DFT results

According to r²SCAN, largely disordered Pb3W on amorphous ZrO2 with 7 O/nm² between them (remark: a learned potential made the glass; this method failed its lab check) has an EWF of 4.488 eV.

According to r²SCAN, crystalline W3TiN4 on amorphous Al2O3 with 2 O/nm² between them (remark: a learned potential made the glass; this method failed its lab check) has an EWF of 3.913 eV.

According to r²SCAN, crystalline Be on amorphous Al2O3 with 4.5 O/nm² between them (remark: a learned potential made the glass; this method failed its lab check) has an EWF of 3.728 eV.

At the r²SCAN level, amorphous ZrO2 with a crystalline TaTiN2 overlayer, with 2 interfacial O atoms per nm² (remark: a learned potential made the glass; this method failed its lab check) shows an EWF of 4.050 eV.

According to r²SCAN, amorphous ZrO2 with a PtY overlayer (remark: a learned potential made the glass; this method failed a lab check: effective work function on HfO₂) has an EWF of 3.674 eV.

At the r²SCAN level, crystalline HfZr on amorphous HfSiO4 with 4.5 O/nm² between them (remark: a learned potential made the glass; this method failed its lab check) shows an EWF of 3.736 eV.

At the r²SCAN level, amorphous HfO2 with a crystalline Ti3TaC4 overlayer, with 4.5 interfacial O atoms per nm² (remark: a learned potential made the glass; this method failed its lab check) shows an EWF of 3.612 eV.

At the r²SCAN level, amorphous ZrO2 with a V3Ta overlayer (remark: a learned potential made the glass; this method failed a lab check: effective work function on HfO₂) shows an EWF of 3.943 eV.